DFT results

HLE17 predicts that Pt substituting for Pd (site 1 of 2) in Hf5Pd3 (space group P4/mmm) (1 in 12) has a mean density of states in a window of roughly ±0.4 eV centred on E$_{F}$ of 0.861 states/eV per atom. PBEsol gives a neutral vacant Nb site ($\mathrm{Va_{Nb}}$) in Hf$_{2}$NbAl (space group P4/mmm) (32-atom cell) a mean density of states in a window of roughly ±0.4 eV centred on E$_{F}$ of 0.941 states/eV per atom. rSCAN gives SnSi$_{6}$C$_{4}$Ge$_{3}$ (space group Cm) a mean density of states in a window of roughly ±0.4 eV centred on E$_{F}$ of 0.132 states/eV per atom. LDA predicts that Pt substituting for Pd in BaPd2Al9 (space group P6/mmm) (1 in 4) has a mean density of states in a window of roughly ±0.4 eV centred on E$_{F}$ of 0.357 states/eV per atom. PBEsol gives Ta3WC4 (space group C2/m) a mean density of states in a window of roughly ±0.4 eV centred on E$_{F}$ of 0.344 states/eV per atom. r2SCAN+SOC predicts that neutral Sc on the Ga site ($\mathrm{Sc_{Ga}}$) in Sc$_{2}$CuGa$_{2}$ (space group P4/mbm) (30-atom cell) has a mean density of states in a window of roughly ±0.4 eV centred on E$_{F}$ of 0.574 states/eV per atom. optPBE-vdW gives Hf$_{5}$Sb$_{3}$ (space group Fmmm) a mean density of states in a window of roughly ±0.4 eV centred on E$_{F}$ of 0.487 states/eV per atom. r2SCAN+SOC predicts that Ba$_{7}$BiSb$_{2}$O$_{2}$ (space group I4/mmm) has a mean density of states in a window of roughly ±0.4 eV centred on E$_{F}$ of 0.494 states/eV per atom. r²SCAN predicts that Li substituting for Ag in SrAg2Al5 (space group Immm) (1 in 8) has a mean density of states in a window of roughly ±0.4 eV centred on E$_{F}$ of 0.275 states/eV per atom. BEEF-vdW predicts that neutral C on the Al site ($\mathrm{C_{Al}}$) (15-fold site) in Ta$_{3}$CrAl$_{2}$C$_{2}$ (space group P3m1) (32-atom cell) has a mean density of states in a window of roughly ±0.4 eV centred on E$_{F}$ of 0.490 states/eV per atom. mTASK predicts that Ag$_{2}$TeSe$_{4}$ (space group Pbam) has a mean density of states in a window of roughly ±0.4 eV centred on E$_{F}$ of 0.382 states/eV per atom. v2-sregTM predicts that Ta2WSe4Te2 (space group P3m1) (remark: doubtful: the cell's symmetry or starting geometry may have kept it from a lower structure) has a mean density of states in a window of roughly ±0.4 eV centred on E$_{F}$ of 0.574 states/eV per atom.